Calculated properties

At the hybrid DFT (HSE06) level, a Rh_Ni center in BaNiO2 in Cmcm, No. 63 (1 of 8 replaced) shows a unit-cell parameter a of 5.762 angstrom, a lattice constant b of 9.156 angstrom, a c lattice constant of 4.823 angstrom, a mean distance between the dopant and its 4 nearest neighbours of 2.027 angstrom and a ΔV/V (per-atom volumes) of 1.001 %.

At the hybrid DFT (HSE06) level, the (010) Ge2Sb2SeTe4 surface in Cm, No. 8 (11.8-Å-thick slab) shows a VBM depth below vacuum of 4.9 eV.

According to TASK, NaSrBi in P-62m, No. 189 has a CBM effective mass of 0.15 m_0.

According to vdW-DF-C09, Bi2PoSe2 in R3m has a lowest Γ-point phonon frequency excluding acoustic modes (imaginary reported as negative) of 40.63 1/cm.

According to SG4, SrAu2SiTe3Se in P1, No. 1 has a CBM effective mass of 0.48 m_0.

According to DFT (r2SCAN), a neutral Vac_Cl center in CsCrVCl6 in P312, No. 149 (supercell of 27 atoms) has a total spin moment per cell of 19 μ_B and a largest local spin magnetic moment μ_spin of 3.531 μ_B.

At the DFT (r2SCAN) level, an Y_Am center in a sheet of AmOBr (americium oxybromide) (x_Y = 12.5%) (remark: doubtful) shows a DOS near EF (about ±0.4 eV) of 0.697 states/eV per atom and a spin polarization around the Fermi energy of 100 %.

As measured, TaB2 (P6/mmm) has a Debye temperature of 545 K. At the MACE-MPA-0 (machine-learned potential) level, AlB2-type tantalum diboride in P6/mmm, No. 191 shows a C44 of 287.4 GPa, a νH of 0.147, a longitudinal sound speed in the polycrystalline material of 6.641 km/s, a polycrystalline transverse sound velocity of 4.271 km/s and a Debye temperature from elastic wave velocities of 665.8 K.

According to DFT-PBEsol, the (10-10) surface of MgSc2Hf in R-3m (5.5 Å film) has a work function Φ of 3.6 eV.

According to DFT-PBEsol, the (100) Cs2RbMnO4 surface in Imm2, No. 44 (15.7-Å-thick slab) has an electron affinity (EA) of 1.8 eV.

At the r2SCAN+SOC level, the (11-20) surface of SrAs in P-6m2 (12.0 Å film) shows a VBM depth below vacuum of 2.6 eV.

At the DFT (LDA) level, the (001) surface of Ba5Bi2O2 in C2/m (15.5 Å film) shows a VBM depth below vacuum of 2.0 eV.